Simulation summary

Sn3Ge5 (space group P-43m) / PET-OMAD-S (machine-learned potential) / Voigt–Reuss–Hill shear modulus: 25.32 GPa / aggregate Young's modulus Y (VRH): 65.34 GPa / frequency of the highest optical mode at Γ in the computed cell: 242.3 cm⁻¹ / mixing enthalpy (reference states: Ge and Sn, both in space group Fd-3m): 39.65 meV atom⁻¹ / Poisson's ratio (Voigt–Reuss–Hill average): 0.291 / empirical-model Hv: 3.823 GPa